First-principles data

r2SCAN (VASP) predicts that B_Si at the (4,1) SF on (0001) in SiC [P6₃mc] (polytype 4H, Zhdanov indices listed towards the silicon face, defect charge -1, with respect to its bulk h site on whichever side of the polar fault is lower in energy) (remark: not checked against measurements; uncertain by about 0.005 eV from the potential step across the fault) has a site energy (0.3 Å from the fault's middle towards the cation face, in cubic stacking) of -0.014 eV, a site energy (2.2 Å from the fault's middle towards the anion face, in cubic stacking) of 0.048 eV, a site energy (2.8 Å from the fault's middle towards the cation face, in hexagonal stacking) of -0.054 eV, a site energy (4.7 Å from the fault's middle towards the anion face, in cubic stacking) of 0.106 eV and a site energy (9.8 Å from the fault's middle towards the anion face, in cubic stacking) of 0.107 eV.
r2SCAN (VASP) gives Sb on As's site at the intrinsic stacking fault on (111) in GaAs [F-43m] (charge 0, relative to its site in the bulk) (remark: not checked against measurements) a site energy (0.4 Å from the fault's middle towards the anion face, in hexagonal stacking) of -0.027 eV, a site energy (2.9 Å from the fault's middle towards the cation face, in hexagonal stacking) of -0.019 eV, a site energy (3.7 Å from the fault's middle towards the anion face, in cubic stacking) of -0.007 eV and a site energy (10.2 Å from the fault's middle towards the anion face, in cubic stacking) of 0.000 eV.